Calculated properties

Formula; Case; Theory; Remark; log10 k for the surface reaction of the adsorbed reactant (k in s⁻¹, 100 °C); log10 k for the surface reaction of the adsorbed reactant (k in s⁻¹, 200 °C); log10 k for the surface reaction of the adsorbed reactant (k in s⁻¹, 300 °C); log10 k for the surface reaction of the adsorbed reactant (k in s⁻¹, 400 °C)
Si(100)-(2×1):NH2,H (1 NH2 + 1 H per dimer, all NH2 on one side of the row); reaction N-H* + SiH(NMe2)3 → N-SiH(NMe2)2* + HNMe2 (first ligand exchange), 1.18 nm² cell; transition-state theory on HSE06-D3(BJ)//r²SCAN+rVV10 with a ωB97M-V cluster correction; r2SCAN+rVV10 missed its lab check on barriers; -5.3; -1.7; 0.6; 2.3